DFT results

Within DFT-PBE, a Sb substitutional on As (next to 2 Hf and 4 Mo) in HfMoAs₂ in No. 44 (substituted fraction x = 1/18) (remark: doubtful: it includes the strain energy of another functional's geometry) is found to have a substitution energy of 1.02 eV.
Li substituting for Mg in MgMnN2 in I-42d (25% Li) was studied in DFT-PBE (remark: doubtful), where its density of states within about 0.4 eV of the Fermi level equals 0.576 states/eV per atom.
The (10-10) surface of YF3 in P-3m1 (17.0 Å film) was studied in AM05 (remark: doubtful), where its theoretical band gap equals 5.59 eV.
Within DFT-PBE, a Zr substitutional on Bi in a sheet of GeBiInTe₄ (in-plane biaxial strain ε = +1%, substitution fraction 1/4) is found to have a lattice constant a of 4.377 Å, a height between the outermost atoms of 10.74 Å, a mean distance from the doped site to its 6 nearest neighbours of 2.952 Å and a change in area per atom of 0.000 %.
As measured, AlN (wurtzite, P63mc) has an electron affinity of 1.9 eV (298 K). 2H-aluminum nitride (101̄0) (film 8.1 angstroms in thickness) was studied in r2SCAN+D3(BJ), where its electron affinity equals 2.83 eV.
Within MACE-MPA-0 (machine-learned potential), VCrPt₄ (100) in No. 12 (film 8.4 angstroms in thickness) (remark: not the ground state) is found to have a surface energy of 2.02 J/m².
Within HSE06+D3(BJ), delafossite copper indium oxide (112̄0) in No. 166 (film 10.1 angstroms in thickness) is found to have an ionization energy of 5.26 eV.
Within DFT-PBEsol, the (001) surface of MnWO4 in P2/c (7.5 Å film) is found to have a mean distance to the nearest neighbour of 1.860 Å, a distance between the film's outermost nuclei of 6.812 Å and a shortest distance between two atoms of 1.778 Å.